At the PBEsol level, Ga2Al10As7PSb4 [Cm] shows an energy of formation of -0.26 eV/atom.

At the LDA level, orthorhombic MgScZr$_{2}$ [#25] shows a density of states within about 0.2 eV of the Fermi level of 1.030 states/eV per atom and a mean Fermi velocity of 2.269 10⁵ m/s.

According to HSEsol, a (001)-oriented monoclinic Zr$_{4}$N$_{5}$ surface [#12] (film 20.4 angstroms in thickness) has a calculated band gap of 0.00 eV.

According to r²SCAN, a Ni-on-Ru substitution in hexagonal Mg$_{7}$Y$_{3}$Ru [#194] (on 1 of 4 sublattice sites) has a lattice constant a of 10.21 Å, a lattice constant c of 6.016 Å, a mean distance from the doped site to its 8 nearest neighbours of 2.795 Å and a change in volume per atom of -0.384 %.

According to PBEsol, an Ir-on-Pt substitution in tetragonal SrPt$_{2}$Cd$_{4}$ [#136] (on 1 of 8 sublattice sites) has a density of states within about 0.4 eV of the Fermi level of 0.374 states/eV per atom.

At the optPBE-vdW level, trigonal Ba$_{3}$Sr$_{2}$In$_{4}$ [#164] (remark: doubtful: it includes the strain energy of another functional's geometry) shows an energy of formation of -0.42 eV/atom.

According to EV93, a Sb-on-Se substitution (next to 3 Mg and 3 Pb) in rhombohedral MgPb$_{3}$Se$_{2}$Te$_{2}$ [#160] (on 1 of 8 sublattice sites) (remark: doubtful: the moment doesn't fit the electron count, so bands are partly filled on this k-mesh) has a net spin moment of the cell of 0.824 μB and a largest spin moment on one atom of 0.132 μB.

According to HSE06, tetragonal Co$_{2}$PtSi$_{2}$ [#127] (remark: doubtful: it includes the strain energy of another functional's geometry) has an energy of formation of -0.31 eV/atom.

According to rVV10, monoclinic SiTeI [#12] has an energy of formation of -0.30 eV/atom.

At the r²SCAN level, hexagonal ZrMoN$_{2}$ [#187] shows a lattice constant a of 3.639 Å and a lattice constant c of 4.467 Å.

According to r²SCAN, tetragonal Pt$_{7}$Ga$_{2}$Sn [#139] has a density of states within about 0.2 eV of the Fermi level of 0.310 states/eV per atom.

At the r²SCAN level, a Fe-on-vanadium substitution (site 4 of 4) in cubic V$_{15}$Ru [#221] (on 1 of 30 sublattice sites) shows a density of states within about 0.4 eV of the Fermi level of 1.308 states/eV per atom.